compound & space group & case & method & work function [eV] \\
\hline
(100) LaOSn surface & P4/nmm & top layer LaOSn, then LaOSn & r²SCAN & 2.7 \\
Cu2InSeS2 & Cc & (110) surface, ending in Cu over S and Cu & r²SCAN & 5.3 \\
(001) Ca2PdZn2 surface & Immm & top layer Ca, then PdZn2 & r²SCAN & 2.2 \\
ZrPd & Cmcm & (021) surface, ending in Pd over Zr & r²SCAN & 4.3 \\
(0001) ordered Mg0.5Zn0.5HfRh2 surface & R-3m & top layer Mg, then Rh & r²SCAN & 3.6 \\
(031) Cr8P5 surface & Amm2 & top layer P, then Cr & r²SCAN & 4.6 \\
(10-14) As2Er2Ni surface & P63/mmc & top layer As, then Er & r²SCAN & 3.5 \\
Zr5S8 & R-3m & (01-12) surface, ending in Zr3S4 over Zr2S4 & r²SCAN & 3.7 \\
(100) Al8Fe4Y surface & I4/mmm & top layer Al, then Al and 4 Fe & r²SCAN & 4.4 \\
(001) CaGaRh2Y surface & Imm2 & top layer Ca, then Rh2Ga & r²SCAN & 2.2 \\
(10-11) As12Sn3Sr14 surface & R3 & top layer Sr, then As & r²SCAN+rVV10 & 3.8 \\
(301) Co4Pt5 surface & I4/mmm & top layer Co4Pt5, then Co4Pt5 & r²SCAN & 5.2 \\